Computed values

At the r²SCAN+rVV10 level, orthorhombic Bi₂Ba₃O (space group Cmcm) shows an electronic density of states at the Fermi level N(EF) of 0.19 per eV per atom.

According to DFT-r2SCAN, Sc5CoPt2In2 (space group P4/mbm) has an electronic density of states at the Fermi level N(EF) of 0.58 per eV per atom.

At the DFT-r2SCAN level, orthorhombic Sn₃Sr₂ (space group Immm) shows an electronic density of states at the Fermi level N(EF) of 0.47 per eV per atom.

At the DFT-r2SCAN level, tetragonal Zn₄CuMg₈ (space group I4/m) shows an electronic density of states at the Fermi level N(EF) of 0.33 per eV per atom.

At the DFT-r2SCAN level, tetragonal Ga₄MgSr₂Ge₃ (space group P-4m2) shows an electronic density of states at the Fermi level N(EF) of 0.42 per eV per atom.

According to DFT-r2SCAN, monoclinic Au₂Ag₃Mg₂ (space group C2/m) has an electronic density of states at the Fermi level N(EF) of 0.25 per eV per atom.

At the DFT-r2SCAN level, hexagonal Zn₆Zr₂Sc (space group P6/mmm) shows an electronic density of states at the Fermi level N(EF) of 0.56 per eV per atom.

At the DFT-r2SCAN level, ZnTi₃C₂ MAX phase shows an electronic density of states at the Fermi level N(EF) of 0.33 per eV per atom.